Computed values

## Ca2MgRhO6 [R-3], -3.6% biaxial strain in the (0001) plane
PET-OMat-S (machine-learned potential) results
remark: not the ground state
energy relative to the unstrained structure: 25.15 meV atom⁻¹
average of the two in-plane principal stresses (tension taken as positive): -9.514 GPa